Calculated properties

| crystal | space group | case | method | difference between the largest and the smallest expansion along the cell's axes, from 300 K to 1200 K, in dynamics under a potential corrected by DFT [10⁻⁶/K] | size of the mean linear thermal expansion from 300 to 1200 K [10⁻⁶/K] |
|---|---|---|---|---|---|
| tetragonal LaVO4 | I41/amd | temperature: 1200 | PET-MAD corrected by r2SCAN | 7.1 | 5.7 |
| CuO2Tb | R-3m | temperature: 1200 | PET-OMat corrected by r2SCAN | 2.5 | 5.3 |